DFT results

MgSnO<sub>3</sub> (magnesium metastannate) (R3c, No. 161), (11-20) face, film thickness 10.5 Å
functional: HSE06
electron affinity: 5.04 eV

In3AsS2 (Immm)
functional: r2SCAN
atomic volume: 22.5 Å3/atom

InMnVF<sub>6</sub> (P312, No. 149), neutral F-site vacancy (v<sub>F</sub>), supercell of 27 atoms
functional: PBE0
remark: doubtful
calculated max. energy gap near E<sub>F</sub>: 2.168 eV

W<sub>2</sub>MoPd (P4/nmm, No. 129)
functional: PBEsol
atomic volume: 15.3 Å3/atom

(100) Zr<sub>2</sub>AuGe<sub>2</sub> surface (P4/mbm, No. 127), film thickness 3.4 Å
functional: rev-vdW-DF2
density of states within about 0.2 eV of the Fermi energy: 0.857 states/eV per atom

calcium carbide-III, N dopant on a C site (N<sub>C</sub>) (5-fold site), 1/16 substitution
functional: r2SCAN+D4
substitutional energy: -1.33 eV

Al2AsBi (I-42d)
functional: HSE06
lattice constant a: 6.018 Å
unit-cell parameter c: 11.95 Å
density: 5.188 g/cm3
average nearest-neighbor distance: 2.545 Å
shortest interatomic distance: 2.486 Å

LaRhPdGa2 (I-4m2)
functional: HSEsol
density of states within about 0.4 eV of the Fermi energy: 0.446 states/eV per atom

Sc<sub>4</sub>Ta<sub>2</sub>BC<sub>3</sub> (P1, No. 1)
functional: PET-OMat-S (machine-learned potential)
Voigt–Reuss–Hill shear modulus: 86.90 GPa
Hill Young's modulus E<sub>H</sub>: 209.8 GPa
highest Γ-point phonon frequency of the simulation cell: 653.5 cm-1
mixing energy relative to Sc<sub>2</sub>TaC<sub>2</sub> and Sc<sub>2</sub>TaB<sub>2</sub> in the C2/c structure: 1.052 meV/atom
Poisson's ratio (Voigt–Reuss–Hill average): 0.207
isotropic aggregate V<sub>P</sub>: 6.034 km s⁻¹

BaMg, (101)-cut slab, approx. thickness 12 Å, La instead of the outermost Ba
functional: r2SCAN
density of states within about 0.2 eV of the Fermi energy: 1.104 states/eV per atom

fergusonite lutetium niobate (C2/c, No. 15), Fe dopant on a Nb site (Fe<sub>Nb</sub>), 1/4 substitution
functional: HSE06
remark: doubtful: it includes the strain energy of another functional's geometry
substitutional energy: 8.36 eV

Zn<sub>3</sub>Ga<sub>2</sub>Sn<sub>3</sub>N<sub>8</sub> (P-4, No. 81)
functional: PET-MAD-S 1.6+D3(BJ) (machine-learned potential)
c<sub>44</sub>: 115.4 GPa
Poisson's ratio (Voigt–Reuss–Hill average): 0.292

(101) TiPd<sub>3</sub>Zn<sub>2</sub> surface (P4/mmm, No. 123), film thickness 11.0 Å
functional: r2SCAN+D3(BJ)-ATM
calculated band gap: 0.00 eV

Hf<sub>3</sub>TaS<sub>7</sub>Se (P3m1, No. 156), Cl dopant on a S site (Cl<sub>S</sub>) (site 4 of 7), 1/28 substitution
functional: HSE06+D3(BJ)
remark: doubtful: the average over energy may be far from the value at the Fermi level itself, and can even change the other way
density of states within about 0.4 eV of the Fermi energy: 0.121 states/eV per atom

(11-20) BaNi<sub>3</sub> surface (R-3m, No. 166), film thickness 6.1 Å
functional: r2SCAN
magnetic moment: 0.44 Bohr magnetons per atom

MgLaRhSi<sub>2</sub> (F222, No. 22)
functional: PBEsol
remark: doubtful: it relaxed to a cell whose proportions differ from the given one's by over 8%
c<sub>33</sub>: 195.2 GPa
c<sub>44</sub>: 79.20 GPa
Poisson's ratio (Voigt–Reuss–Hill average): 0.264
isotropic aggregate V<sub>P</sub>: 5.798 km s⁻¹
v<sub>t</sub> (polycrystal): 3.282 km s⁻¹
Θ<sub>D</sub> (elastic): 411.8 K

Mg3WN3 (Cmcm), (001) surface, 8.9 Å film
functional: r2SCAN
E<sub>vac</sub> − E<sub>F</sub>: 3.25 eV

CaPdAs<sub>2</sub> (P2<sub>1</sub>/m, No. 11)
functional: AM05
density of states within about 0.4 eV of the Fermi energy: 0.349 states/eV per atom

Ta<sub>7</sub>Mo (P4/mmm, No. 123), Hf dopant on a Mo site (Hf<sub>Mo</sub>), 1/4 substitution
functional: r2SCAN+SOC
density of states within about 0.4 eV of the Fermi energy: 1.195 states/eV per atom

Zr2TiRuN4 (P21/m), neutral Zr vacancy (site 2 of 2), 32-atom cell, from the pure elements
functional: HSE06
remark: doubtful: it includes the strain energy of another functional's geometry
ΔE<sub>f</sub>: 3.73 eV

CdHg3S4 (Amm2)
functional: CAM-B3LYP
remark: doubtful: it includes the strain energy of another functional's geometry
mixing energy relative to HgS and CdS in the P42/mnm structure: 1.542 meV/atom

Zr3TiSb2As2 (P3m1), neutral Ti-on-Sb antisite (next to 3 Ti and 3 Zr), 32-atom cell
functional: PBEsol
density of states within about 0.4 eV of the Fermi energy: 0.605 states/eV per atom

(101) Y<sub>3</sub>Ru<sub>2</sub>In surface (P4/mmm, No. 123), film thickness 9.8 Å
functional: HSE06
remark: doubtful: it includes the strain energy of another functional's geometry
surface energy per unit area: 1.63 J/m^2

CoPt<sub>3</sub>, (111)-cut slab, approx. thickness 11 Å, Fe instead of the outermost Co
functional: HSE06
magnetic moment: 0.96 Bohr magnetons per atom

(110) Hf<sub>3</sub>Mn<sub>2</sub>Ag surface (P4/mmm, No. 123), film thickness 8.8 Å
functional: WC
remark: doubtful: it includes the strain energy of another functional's geometry
surface energy per unit area: 2.24 J/m^2

Cs<sub>2</sub>ReFBr<sub>5</sub> (I4mm, No. 107)
functional: HISS
remark: not the ground state
largest local spin magnetic moment μ<sub>spin</sub>: 1.719 μ_B

Nb<sub>2</sub>Cr<sub>3</sub>C<sub>2</sub> (C2/m, No. 12)
functional: r2SCAN+rVV10
ΔE<sub>f</sub>: -0.16 eV per atom

(11-20) ScCuSe<sub>2</sub> surface (P3m1, No. 156), film thickness 7.8 Å
functional: HISS
VBM depth below vacuum: 6.06 eV

A15 Nb3Si (Pm-3n), Pt substituting for Si, 1 in 8
functional: r2SCAN+SOC
substitutional energy: -0.38 eV

(010) ScHf<sub>5</sub>C<sub>6</sub> surface (C2/m, No. 12), film thickness 9.8 Å
functional: optB88-vdW
calculated band gap: 0.00 eV

CoGeO3 (C2/c), (001) surface, 7.4 Å film
functional: HSE06
calculated band gap: 2.91 eV

CrRu<sub>5</sub> (Amm2, No. 38)
functional: LDA
density of states within about 0.4 eV of the Fermi energy: 0.955 states/eV per atom